Within DD-PBE0 on HSE06 geometries, the carbon–magnesium complex (C(O)–Mg(Ga)) in monoclinic gallia (charge +2, spin 1/2, on the O site with 3 Ga at a mean 1.91 Å and the Ga site with 6 O at a mean 2.00 Å, about C1 symmetry, nucleus: Ga with 5 O at 1.88 to 2.05 Å, 2.49 Å from the atom with the most spin) is found to have a ⁶⁹Ga nuclear quadrupole coupling eQV_zz/h of 26.2 MHz and a ∫(ρ↑ − ρ↓) dV over the atom's Voronoi cell of 0.026 electrons.

The calcium–iron complex (Ca(Ga)–Fe(Ga)) in hexagonal gallium(III) nitride (charge +1, spin 5/2, about Cs symmetry, nucleus: Ga with 4 N at 1.93 to 1.96 Å, 3.21 Å from the atom with the most spin, mean of 2 alike) was studied in HSE06 (remark: the ground state is unsure), where its ⁶⁹Ga nuclear quadrupole coupling eQV_zz/h equals 8.06 MHz, its asymmetry of the EFG tensor equals 0.55, its ∫(ρ↑ − ρ↓) dV over the atom's Voronoi cell equals 0.012 electrons, its integrated s spin density inside the atomic PAW sphere equals 0.002 electrons, its PAW-sphere p spin population of the atom equals 0.007 electrons and its d-orbital spin population in the atom's PAW sphere equals 0.004 electrons.